Computed values

## Si32C16O48H32 supercell representing OSG (SiCOH) with one CH2 bridge per three oxygen bridges, reaction Si-C + H2 → Si-H + H-C of one molecule with one Si-C bond, at one 1.86 Å bond picked for a low transition state, with the attacked Si bonded to 1 O and 3 C, and the leaving C to 2 H and 2 Si at angles of 99°, 107° and 132° to the bond
rev-vdW-DF2 on r²SCAN+rVV10 geometries results
remark: the same calculation in r2SCAN+rVV10 missed its lab check on reaction energies; the glass is a bond-switching model
reaction energy relative to the gas-phase molecule and the pristine glass (negative = exothermic): 0.42 eV